crystal & symmetry & system & functional & remark & result \\
\hline
Pb2TiSnO6 & Amm2 & (010) surface, 8.0 Å film & LDA & - & ionization potential (IP) 5.72 eV \\
NbC (niobium carbide) & P6₃/mmc & - & PBEsol & - & electronic DOS in a window of about ±0.4 eV centered on the Fermi energy 0.470 states/eV per atom \\
FeCo₂ & I4/mmm & - & PBEsol & - & cell volume per atom 10.7 A^3/atom \\
Li2TaNbO6 & R3 & - & PET-OMat-S (machine-learned potential) & - & B_0 115 GPa \\
CoRh & P4/mmm & (110)-oriented surface, film thickness 5.6 Å & LDA & doubtful: it includes the strain energy of another functional's geometry & surface energy γ 3.19 J m-2 \\
CdZn2S2Se & P3m1 & - & vdW-DF & - & calculated VBM–CBM gap 0.97 eV \\
ZrSn₂PtSe₈ & P2/m & - & PBE+D3(BJ) & - & Voigt–Reuss–Hill shear modulus 16.37 GPa; E_VRH 42.36 GPa; isotropic Poisson ratio (VRH) 0.293 \\
MoTi & Pm3̄m & - & WC & - & electronic DOS in a window of about ±0.2 eV centered on the Fermi energy 1.666 states/eV per atom; Fermi-surface average of v_F 4.378 10⁵ m/s \\
ordered Hf₀.₇₅Zr₀.₂₅ & P6̄m2 & - & PBE & - & unit-cell edge length a 3.212 Å; lattice parameter c 10.18 Å; mass density 11.44 g/cc; ⟨d_NN⟩ 3.141 Å; minimum nearest-neighbour distance 3.132 Å \\
MgZr2O5 & Cmcm & (001) surface, 15.6 Å film & PBE+rVV10L & doubtful: it includes the strain energy of another functional's geometry & surface energy γ 1.62 J m-2 \\
Cu2InAlO4 & P2/m & neutral Cu vacancy (site 2 of 2), 32-atom cell, from the pure elements & PW91 & doubtful: it includes the strain energy of another functional's geometry & ΔE_f 1.31 eV \\
VCo₃N & P4/mmm & - & LDA & - & electronic DOS in a window of about ±0.4 eV centered on the Fermi energy 1.199 states/eV per atom; spin polarization near the Fermi level -26.94 %; maximum site-projected spin moment 1.257 μB \\